DFT results

Compound; Symmetry; Case; Theory; Remark; Result
SrPdSb; -; (11-20) film, about 9 Å thick (on the ordered crystal's own axes); DFT-HSE06; -; electronic density of states near the Fermi level (within about 0.2 eV) 0.547 states/eV per atom
ScRhAu2; No. 139; (100) surface, 7.8 Å thin film; DFT-HSE06; -; electronic density of states near the Fermi level (within about 0.2 eV) 0.327 states/eV per atom
La2InGe; No. 38; (010) surface, 6.9 Å thin film; r²SCAN+D3(BJ)-ATM; doubtful: the cell's symmetry or starting geometry may have kept it from a lower structure; electronic density of states near the Fermi level (within about 0.2 eV) 1.385 states/eV per atom
Pd3Au2In2Sn; No. 160; (11-20) surface, 8.8 Å thin film; GAM; doubtful: the cells may differ in a second way, such as a distortion that only some of them made, so their differences needn't come from the stated change; electronic density of states near the Fermi level (within about 0.2 eV) 0.422 states/eV per atom
Rh3Sn; No. 221; (111) surface, 4.5 Å thin film; DFT-r2SCAN; -; electronic density of states near the Fermi level (within about 0.2 eV) 1.047 states/eV per atom
MoCo2Al; No. 225; (110) surface, 8.2 Å thin film; DFT-r2SCAN; -; "electronic density of states near the Fermi level (within about 0.2 eV) 0.697 states/eV per atom; spin polarization near EF 24.01 %; max. atomic spin moment ms 1.302 μ_B"
Ni2GaGe2; No. 59; (100) surface, 4.0 Å thin film; r²SCAN+rVV10; -; electronic density of states near the Fermi level (within about 0.2 eV) 0.500 states/eV per atom
CrNi5Zn4; No. 123; (110) surface, 7.3 Å thin film; DFT-PBEsol; doubtful; electronic density of states near the Fermi level (within about 0.2 eV) 0.639 states/eV per atom
MoPt5; -; film, in (010) orientation,, about 12 Å thick, with gold in place of the outermost platinum; DFT-HSE06; -; electronic density of states near the Fermi level (within about 0.2 eV) 0.393 states/eV per atom
NbSeTe; No. 160; nanosheet, 2 ML; rVV10; -; electronic density of states near the Fermi level (within about 0.2 eV) 1.065 states/eV per atom
Ho2SbO2; No. 139; -; mBEEF; -; "electronic density of states near the Fermi level (within about 0.2 eV) 1.194 states/eV per atom; spin polarization near EF -89.92 %; max. atomic spin moment ms 3.792 μ_B"
Pu2Ni2In; No. 127; (100) surface, 3.5 Å thin film; DFT-PBEsol; not the ground state; "electronic density of states near the Fermi level (within about 0.2 eV) 4.144 states/eV per atom; spin polarization near EF 89.21 %; max. atomic spin moment ms 4.846 μ_B"